Task: estimate the the study of doping limits (r2SCAN, against HSE06's band edges) result for tetragonal KPrTiO4 (space group P-421m).
Answer: p-type doping limit above the valence-band top 1.38 eV

Task: estimate the the study of doping limits (r2SCAN, against HSE06's band edges) result for orthorhombic ZnSb.
Answer: p-type doping limit above the valence-band top -0.58 eV and n-type doping limit below the conduction-band bottom 0.11 eV

Q: What does the study of doping limits (r2SCAN+rVV10, against HSE06's band edges) give for monoclinic Rb2MoO4?
A: The p-type doping limit above the valence-band top is 1.24 eV.

Task: estimate the the study of doping limits (r2SCAN+rVV10, against HSE06's band edges) result for monoclinic SiBr2F2 (space group C2/c).
Answer: p-type doping limit above the valence-band top -0.02 eV

Task: estimate the the study of doping limits (r2SCAN, against HSE06's band edges) result for Ti3SnO8 (space group Cmmm).
Answer: p-type doping limit above the valence-band top 1.46 eV and n-type doping limit below the conduction-band bottom 0.13 eV

Q: What does the study of doping limits (r2SCAN+rVV10, against HSE06's band edges) give for SnSbSe2Cl (space group C2/m)?
A: The p-type doping limit above the valence-band top is 0.12 eV.

Q: What does the study of doping limits (r2SCAN+rVV10, against HSE06's band edges) give for orthorhombic Mg2ZnS3 (space group Cmc21)?
A: The p-type doping limit above the valence-band top is 0.21 eV and the n-type doping limit below the conduction-band bottom is 0.36 eV.

Task: estimate the the study of doping limits (r2SCAN+rVV10, against HSE06's band edges) result for Sr4CaO5 (space group R-3m).
Answer: p-type doping limit above the valence-band top 0.11 eV and n-type doping limit below the conduction-band bottom -0.36 eV